First-principles data

We ran r²SCAN+U on the (001) surface of Cu2Ni4(TeO6)(TeO3)2 (P-1) and found that its adsorption energy of H2O on a metal or metalloid ion is -0.93 eV, its adsorption energy of NH3 on a metal or metalloid ion is -1.35 eV and its adsorption energy of H2O on a metal or metalloid ion less that of NH3 is 0.42 eV.

We ran r²SCAN+rVV10 on GaCH3Te (P312, no. 149) and found that its calculated band gap is 1.71 eV.

When Zr3Ni5Pd4 (Amm2, no. 38) is calculated with DFT-r2SCAN, the net magnetic moment is 0.00 μB/atom.

When BaInF5 (P21/c, no. 14) is calculated with DFT-HSE06, the calculated least direct gap is 7.23 eV.

We ran DFT-HSE06 on Zn15Hf16RuO48 (R3) and found that its net magnetic moment is 0.00 μB/atom.

When Pt2ThO4 (I41/a) is calculated with a fit to the RPA's screening (on r²SCAN's bands), the inverse range of the screening is 1.45 Å⁻¹.

We ran DFT-r2SCAN on Cs8Zr4Ti10TaSiAsO35 (P1, no. 1) and found that its volume is 17.9 Å³/atom.

When the (0001) surface plane of MnTa3S6 (P6322, no. 182) is calculated with r²SCAN+rVV10, the surface energy is 0.80 J/m2.

We ran r²SCAN+rVV10 on Ta7InTe2 (P4/mmm, no. 123) and found that its shear modulus is 24 GPa and its Young's modulus is 66 GPa.

We ran r²SCAN+U, at the ground state's structure on NaLa2Al3Hf2O12 (I41/acd, no. 142) and found that its estimated depth of Ce³⁺'s 5d level below the conduction band is 0.52 eV.

When an arsenic-on-indium antisite (As_In) in InAs (P42/mnm, no. 136) is calculated with r²SCAN, against HSE06's band edges, the defect's deepest level, from the nearer band edge is 0.24 eV.

We ran DFT-HSE06 on Mg4ZnO5 (C2/m, no. 12) and found that its calculated band gap is 5.40 eV.

We ran DFT-r2SCAN on W3Si4 (I4/mmm) and found that its net magnetic moment is 0.00 μB/atom.

We ran DFT-HSE06 on LuV6S8 (P-3m1, no. 164) and found that its calculated band gap is 0.09 eV.

We ran r²SCAN+rVV10 on CuGeSbTe (P3m1, no. 156) and found that its shear modulus is 22 GPa and its Young's modulus is 59 GPa.

When Dy2Si9B36C (Cm) is calculated with DFT-r2SCAN, the density is 3.35 g/cm³ and the energy above competing phases is -40 meV/atom.